Simulation summary

## gallium dopant replacing silicon at site 2 of atomic plane 5 (coordinated by 4 Si) at the interface between silicon and amorphous Ti0.50Si0.50, sample 1
a tunnelling model on HSE06+SOC results
log base 10 of the area-specific contact resistance in Ω cm²: -9.18

## S for Ge in the film (site 15, with 5 Ti and 1 Ge as neighbours) at a contact of amorphous Ti0.50(Si,Ge)0.50 on Si0.5Ge0.5, wide sample 7
a tunnelling model on r2SCAN (VASP, relaxed) results
log base 10 of the area-specific contact resistance in Ω cm²: -8.74

## substitutional As on Ge site 12 (7 Ti neighbors) in the amorphous Ti0.50Ge0.50 contact film on Ge (sample 2)
a tunnelling model on HSE06+SOC results
log base 10 of the area-specific contact resistance in Ω cm²: -9.06

## arsenic dopant replacing silicon at site 3 of atomic plane 5 (coordinated by 4 Si) at the interface between silicon and amorphous Ti0.50Si0.50, wide sample 3
a tunnelling model on r2SCAN (VASP, unrelaxed) results
log base 10 of the area-specific contact resistance in Ω cm²: -9.49

## indium dopant replacing silicon at site 2 of atomic plane 3 (coordinated by 4 Si) at the interface between silicon and amorphous Ti0.50Si0.50, sample 1
a tunnelling model on HSE06+SOC results
log base 10 of the area-specific contact resistance in Ω cm²: -8.78

## antimony dopant replacing silicon at site 1 of atomic plane 4 (coordinated by 4 Si) at the interface between silicon and amorphous Ni0.50Si0.50, sample 3
a tunnelling model on r2SCAN (VASP, relaxed) results
log base 10 of the area-specific contact resistance in Ω cm²: -9.48

## As-for-Ge substitution at plane 3, site 3 (3 Ge + 1 Si coordination) in a-Ti0.33(Si,Ge)0.67-on-Si0.5Ge0.5 contact sample 3
a tunnelling model on HSE06+SOC results
log base 10 of the area-specific contact resistance in Ω cm²: -9.49

## Si0.5Ge0.5 contacted by an amorphous Ti0.33(Si,Ge)0.67 film containing gallium on germanium site 6 (adjacent to 3 Ti, 1 Ge and 2 Si, sample 3)
a tunnelling model on r2SCAN (VASP, unrelaxed) results
log base 10 of the area-specific contact resistance in Ω cm²: -8.93

## selenium dopant replacing silicon at site 1 of atomic plane 2 (coordinated by 4 Si) at the interface between silicon and amorphous Ti0.33Si0.67, sample 2
a tunnelling model on r2SCAN (VASP, relaxed) results
log base 10 of the area-specific contact resistance in Ω cm²: -9.44

## B for Si in plane 5 (site 4, with 4 Si as neighbours) at a contact of amorphous Ti0.50Si0.50 on Si, sample 1
a tunnelling model on r2SCAN (VASP, relaxed) results
log base 10 of the area-specific contact resistance in Ω cm²: -9.33

## Al_Si at the a-Ti0.50(Si,Ge)0.50/Si0.5Ge0.5 contact (sample 2, plane 5, site 1, neighbours: 2 Ge, 2 Si)
a tunnelling model on HSE06+SOC results
log base 10 of the area-specific contact resistance in Ω cm²: -9.33

## antimony dopant replacing silicon at site 1 of atomic plane 3 (coordinated by 4 Si) at the interface between silicon and amorphous Co0.50Si0.50, sample 2
a tunnelling model on HSE06 (VASP, unrelaxed) results
log base 10 of the area-specific contact resistance in Ω cm²: -9.36

## substitutional arsenic impurity at the amorphous-Mo0.33Si0.67-on-Si contact (sample 1, atomic plane 1, Si site 1, first shell of 1 Mo and 4 Si)
a tunnelling model on HSE06+SOC results
log base 10 of the area-specific contact resistance in Ω cm²: -8.95

## phosphorus dopant replacing silicon at site 3 of atomic plane 5 (coordinated by 4 Si) at the interface between silicon and amorphous Ti0.50Si0.50, wide sample 3
a tunnelling model on HSE06+SOC results
log base 10 of the area-specific contact resistance in Ω cm²: -9.46

## Sb for Si in plane 3 (site 2, with 4 Si as neighbours) at a contact of amorphous Ti0.62Si0.38 on Si, sample 2
a tunnelling model on r2SCAN (VASP, relaxed, force limit: 0.01) results
log base 10 of the area-specific contact resistance in Ω cm²: -9.39

## S in a void on the film side of the a-Ti0.50Si0.50/Si interface (wide sample 4, site 1, coordinated by 1 Ti and 5 Si)
a tunnelling model on HSE06+SOC results
log base 10 of the area-specific contact resistance in Ω cm²: -9.27

## Si0.5Ge0.5 contacted by an amorphous Ti0.50(Si,Ge)0.50 film containing phosphorus on germanium site 6 (adjacent to 7 Ti, 1 Ge and 1 Si, sample 4)
a tunnelling model on r2SCAN (VASP, relaxed) results
log base 10 of the area-specific contact resistance in Ω cm²: -8.93

## phosphorus dopant replacing silicon at site 1 of atomic plane 3 (coordinated by 4 Si) at the interface between silicon and amorphous Ni0.50Si0.50, sample 3
a tunnelling model on r2SCAN (VASP, relaxed) results
log base 10 of the area-specific contact resistance in Ω cm²: -9.43

## substitutional carbon impurity at the amorphous-Ti0.62Si0.38-on-Si contact (sample 1, atomic plane 2, Si site 3, first shell of 1 Ti and 4 Si)
a tunnelling model on r2SCAN (our DFT code, unrelaxed) results
log base 10 of the area-specific contact resistance in Ω cm²: -9.21

## aluminum dopant replacing silicon at site 4 of atomic plane 4 (coordinated by 4 Si) at the interface between silicon and amorphous Ti0.50Si0.50, sample 9
a tunnelling model on r2SCAN (VASP, relaxed) results
log base 10 of the area-specific contact resistance in Ω cm²: -9.21

## substitutional indium impurity at the amorphous-Hf0.50Si0.50-on-Si contact (sample 4, atomic plane 1, Si site 1, first shell of 1 Hf and 4 Si)
a tunnelling model on r2SCAN (VASP, relaxed, spin orbit: False) results
log base 10 of the area-specific contact resistance in Ω cm²: -8.71

## Sb_Si in the film at the a-Ti0.33(Si,Ge)0.67/Si0.5Ge0.5 interface (sample 4, site 7, neighbors: 4 Ti, 2 Ge, 2 Si)
a tunnelling model on r2SCAN (VASP, relaxed) results
log base 10 of the area-specific contact resistance in Ω cm²: -9.16

## substitutional sulfur impurity at the amorphous-Ti0.50Ge0.50-on-Ge contact (sample 2, atomic plane 2, Ge site 4, first shell of 1 Ti and 4 Ge)
a tunnelling model on r2SCAN (VASP, relaxed) results
log base 10 of the area-specific contact resistance in Ω cm²: -9.51

## Sb for Si in plane 4 (site 1, with 4 Si as neighbours) at a contact of amorphous Mo0.33Si0.67 on Si, sample 2
a tunnelling model on r2SCAN (VASP, relaxed) results
log base 10 of the area-specific contact resistance in Ω cm²: -9.54